Simulation summary

Formula; System; Functional; Remark; Quadrupole coupling C_Q of ¹⁷O [MHz]
melt-quenched amorphous InGaZnO4 (quench rate 270 K/ps); "O atom (bonded to 2 In and 1 Ga; 3.34 Å from the defect) at interstitial H (charge -1; as a hydroxyl; nearest metals Zn at 2.4 Å, Ga at 2.4 Å, Ga at 2.5 Å, In at 2.7 Å and Zn at 2.7 Å)"; HSE06 on r2SCAN geometries; "such values missed their lab check; a learned potential made the glass; the structure isn't a minimum in HSE06; it may ionize in a larger cell; metals trap two of the electrons, and in HSE06 such forms are almost never as stable as charge +1"; 5.95